Computed values

- cation-anion co-doped m-ZrO₂ (P21/c), Sc on 3.12% of cation sites, H on 1.56% of anion sites, 0 GPa, Zr₃₁ScO₆₃H quasirandom supercell, single configuration: r2SCAN+rVV10 CN_eff(Sc) 6.8, mean bond distance of Sc to its bonded neighbours 2.151 Å, CN_eff(Zr) 6.7, mean bond distance of Zr to its bonded neighbours 2.140 Å, CN_eff(O) 3.5, mean bond distance of O to its bonded neighbours 2.141 Å